With PBEsol on HSE06 geometries, we obtain for a nitrogen interstitial neighboring substitutional silicon on the gallium site in wurtzite GaN (charge +1, spin 1/2, about Cs symmetry, nucleus: Ga with 4 N at 1.96 Å, 2.9 Å from the atom with the most spin) (remark: the isotropic part lacks core polarization) an isotropic hf interaction constant a of ⁶⁹Ga of -6.98 MHz and a b(⁶⁹Ga) (axial hf term, A∥ = a + 2b) of 0.91 MHz. Calculations on substitutional carbon on the oxygen site in beta-Ga2O3 (charge -1, spin 1/2, on the O site with 3 Ga at a mean 1.87 Å, about Cs symmetry, nucleus: Ga with 6 O at 1.94 to 2.12 Å, 3.43 Å from the atom with the most spin) with HSE06 (remark: the isotropic part lacks core polarization) yield an isotropic hf interaction constant a of ⁶⁹Ga of -7.18 MHz and a b(⁶⁹Ga) (axial hf term, A∥ = a + 2b) of 0.34 MHz.